Task: estimate the LAK ΔSCF on r2SCAN geometries result for a Si atom (bonded to 3 O at 1.64 to 1.65 Å and 1 N at 1.67 Å; bonded to the added N; 3.6 Å into the amorphous SiO2 from the electrode's outer plane) at N on O's site (2.1 Å into the amorphous SiO2 from the electrode's outer plane) in a stack of HfO2/SiO2 (both amorphous) between (001)-oriented TiN electrodes with O added at an areal density of 1.7 nm⁻² (remark: atoms' shifts narrowly missed their lab check; one small model of the interface; the stack has a lower, rebuilt form; the oxide's binding energies are probably too high).
Answer: Fermi-level-referenced Si 2p binding energy (calibrated with one measured line) 102.18 eV